Computed values

the gas-phase reaction Sb(CF3)3 → Sb(CF3)2 + CF3
functional: ωB97M(2)//PBE0-D3(BJ)
BDE_298: 230.9 kJ mol⁻¹

anatase polymorph of TiO2 with 1 O-site vacancy and substitution of 1 Ti by Be per 8 formula units, minimum-energy configuration among those examined, no residual stress, sp. gr. P1, anatase parent-cell axes (a ≤ b), monodomain at constant strain and 0 K
functional: r2SCAN+rVV10 with PBEsol's Born charges and ε∞
remark: this method missed its lab check
average static dielectric constant: 25.7
static κ along the a axis: 29.2
b-axis static dielectric constant: 28.6
c-axis static κ: 19.4

the gas-phase dissociation CFBr → CBr + F
functional: ωB97M-V//ωB97X-D3(BJ)
remark: not checked against measurements
bond dissociation energy D_0: 5.07 eV

amorphous indium gallium zinc oxide with an atomic ratio of In:Ga:Zn = 1:3:6, O atom (bonded to 1 In, 1 Ga and 1 Zn; 3.93 Å from the defect) at interstitial H (charge +1; as a hydroxyl; nearest metals Zn at 2.4 Å, Ga at 2.5 Å, Zn at 2.6 Å, Zn at 2.8 Å and Zn at 2.9 Å)
functional: r²SCAN
remark: not checked against measurements; a learned potential made the glass; without the cell's charged background, about 0.2 eV higher per unit of positive charge; with the core hole its sign may differ
O 1s binding energy shift without final-state effects, relative to the O average in the defect-free film: -0.06 eV
O 1s binding energy shift in the initial-state approximation, relative to the same atom without the defect: 0.18 eV